HISS predicts that Al3Zn2 [R-3m] has a calculated band gap of 0.00 eV.

r2SCAN gives F5PdRb2 [P4/mmm] (-2.4% biaxial strain in the (100) plane) a lattice parameter c of 4.119 angstrom, a ρ of 4.153 g/cm³, a mean nearest-neighbour distance of 2.225 angstrom, a distance from rubidium to the closest atom in its first coordination shell of 2.948 angstrom, a maximum first-shell bond length around rubidium of 3.062 angstrom and a relative change in the (100) interplanar spacing of 1.281 %.

HSE06 predicts that Fe5W [P-62m] (on the lattice of WNi5) has an electronic DOS in a window of about ±0.2 eV centered on the Fermi energy of 0.534 states/eV per atom, a spin polarization ratio near the Fermi energy of -13.36 % and a max. atomic spin moment m_s of 2.904 Bohr magnetons.

LDA predicts that AlNb2Mo3 [P2/m] has an electronic DOS in a window of about ±0.4 eV centered on the Fermi energy of 0.839 states/eV per atom.

PBEsol gives AlB3Ga2N2P4 [Cm] (+1.5% biaxial strain in the (001) plane) a lowest ω_opt(Γ) (< 0 if imaginary) of 83.52 cm^-1.

vdW-DF3-opt1 gives AgZnGe [F-43m] an electronic DOS in a window of about ±0.2 eV centered on the Fermi energy of 0.340 states/eV per atom and a ⟨v_F⟩ of 10.71 10⁵ m/s.

r2SCAN predicts that ordered Hf0.5Ti0.5Ag2Al [P-6m2] has an electronic DOS in a window of about ±0.2 eV centered on the Fermi energy of 0.471 states/eV per atom.

PET-OMat-S (machine-learned potential) gives FeGeMn2 [F-43m] (remark: without LO-TO splitting) a highest Γ-point phonon frequency of 259 cm^-1.

r²SCAN+rVV10 predicts that Ba2Co2Zn [R-3m] has an enthalpy of formation of 0.07 eV atom⁻¹.

PBEsol gives AgN2Pd [R-3m] a Debye temperature from elastic wave velocities of 316.1 K.

rev-vdW-DF2 gives SrZrPd2 [P4/mmm] (-0.5% biaxial strain in the (001) plane) an electronic DOS in a window of about ±0.2 eV centered on the Fermi energy of 0.666 states/eV per atom, a ⟨v_F⟩ of 3.987 10⁵ m/s, an energy difference ΔE with respect to the unstrained lattice of 0.563 meV per atom and an average of the two in-plane principal stresses (tension taken as positive) of -0.768 GPa.

PBEsol gives ordered Al0.5In0.5GaS2Se [P1] a V/N of 23.3 Å^3/atom.

vdW-DF3-opt2 predicts that HfTi2C2N [P3m1] has a V/N of 10.6 Å^3/atom.

revTPSS predicts that AlFe2Zr2 [Immm] (+3% uniaxial strain along [100], other dimensions held) has an electronic DOS in a window of about ±0.2 eV centered on the Fermi energy of 0.730 states/eV per atom.

SevenNet-l3i5 (machine-learned potential) gives ordered MgZn0.5Cd0.5HfO4 [Imm2] an incompressibility of 128 GPa.

PBEsol gives Ag2Ga2LaSr [P-3m1] a V/N of 24.0 Å^3/atom.

Measurements on unstrained ZnSe (cubic, F-43m) find a band gap of 2.6 eV. WC predicts that zinc-blende ZnSe [F-43m] (+1.8% shear strain between [110] and [001]) has a calculated band gap of 1.08 eV.

r2SCAN predicts that CsKC8N6 [Cm] has a ρ of 1.784 g/cm³, a mean nearest-neighbour distance of 1.425 angstrom, a unit-cell parameter a of 11.46 angstrom, a unit-cell edge length b of 14.60 angstrom, a β angle of the conventional unit cell of 106.4 deg and a mean nearest-neighbour (NN) distance of cesium for a coordination number of 7 of 3.271 angstrom.

LDA gives Cu2LiSSe3V [Cm] (remark: doubtful) an average ε_∞ of 6.847 and a n_∞ (orientational average) of 2.617.

HSE06 gives ordered Sc0.5Ga0.25Al0.25N [P4/mmm] (at 3 GPa) a (V − V_0)/V_0 of -1.282 %.

PBEsol gives Ga2Te5 [I4/m] (-2.4% biaxial strain in the (001) plane) (remark: without LO-TO splitting) a highest Γ-point phonon frequency of 232 cm^-1.

HSE06 predicts that AgPbBr3 [Pm] (-1.2% biaxial strain in the (001) plane) has a calculated band gap of 3.41 eV.

PBEsol predicts that Hf3In2Ir6Mg [Immm] has a V/N of 16.4 Å^3/atom.

LDA predicts that Al2Au5Zn [Cmmm] (remark: doubtful: it includes the strain energy of another functional's geometry) has an enthalpy of formation of -0.29 eV atom⁻¹.

r2SCAN gives Au2HfSc [Fm-3m] a ρ of 13.23 g/cm³, a mean nearest-neighbour distance of 2.931 angstrom, a unit-cell parameter a of 6.768 angstrom and an average Au-site bond length (14 nearest neighbors) of 3.125 angstrom.

HSE06+D3 predicts that BrCl2La [R-3m] (remark: without LO-TO splitting) has a highest Γ-point phonon frequency of 264 cm^-1.

HSE06 predicts that Mg2Pt3Zr [P4/mmm] (on the lattice of Mg2TaPt3) has a calculated band gap of 0.00 eV.

HSE06 predicts that Al3Ge2RhZr3 [P-62m] has a calculated band gap of 0.00 eV.

rVV10 gives Br3F [Cmc21] a conduction-band effective mass of 0.52 m₀.

HSE06 predicts that Ca2S4Th [Cmmm] has a calculated band gap of 3.33 eV.

mBEEF predicts that BiCs2F6 [P-3m1] has an enthalpy of formation of -2.64 eV atom⁻¹.

r2SCAN gives CScSnZr [P-3m1] (remark: doubtful: the k-mesh, or the interpolation on it, may be too coarse) a resistivity ρ at 300 K of 35.0 μΩ·cm.